At the r2SCAN level, FeRh2Ir8 (space group C2/m) shows a bandgap calculated with spin–orbit coupling (SOC) of 0.00 eV.
According to HSE06, AgTeS2 (space group Pmn21) has a bandgap calculated with spin–orbit coupling (SOC) of 0.00 eV.
At the r2SCAN level, Pt3CuZn6 (space group P21/m) shows a bandgap calculated with spin–orbit coupling (SOC) of 0.00 eV.
According to HSE06, Ca2SnSbO6 (space group P21/m) has a bandgap calculated with spin–orbit coupling (SOC) of 0.00 eV.
At the r2SCAN+rVV10 level, ZrTaSe4 (space group P2/m) shows a bandgap calculated with spin–orbit coupling (SOC) of 0.00 eV.
At the r2SCAN level, Yb7Co4InGe12 (space group P4/m) shows a bandgap calculated with spin–orbit coupling (SOC) of 0.00 eV.
At the r2SCAN level, SrHgSn (space group P63mc) shows a bandgap calculated with spin–orbit coupling (SOC) of 0.00 eV.
At the r2SCAN level, NdPt2B (space group P6222) (remark: 4f levels left out) shows a bandgap calculated with spin–orbit coupling (SOC) of 0.00 eV.
At the r2SCAN level, La2YSnO (space group P4/mmm) shows a bandgap calculated with spin–orbit coupling (SOC) of 0.00 eV.
At the r2SCAN level, La2PtZn4Ga3 (space group P-4m2) shows a bandgap calculated with spin–orbit coupling (SOC) of 0.00 eV.
According to HSE06, TaOsTe4 (space group Pmn21) has a bandgap calculated with spin–orbit coupling (SOC) of 0.00 eV.
According to HSE06, TaIrTe4 (space group Cm) has a bandgap calculated with spin–orbit coupling (SOC) of 0.00 eV.
At the r2SCAN level, Sc4IrZn3 (space group P4/mmm) shows a bandgap calculated with spin–orbit coupling (SOC) of 0.00 eV.
According to r2SCAN, CaPdAuBi (space group F-43m) has a bandgap calculated with spin–orbit coupling (SOC) of 0.00 eV.
At the r2SCAN+U level, MnAmO3 (space group Pnma) shows a bandgap calculated with spin–orbit coupling (SOC) of 0.00 eV.
At the HSE06 level, CaInSb (space group Cmcm) shows a bandgap calculated with spin–orbit coupling (SOC) of 0.00 eV.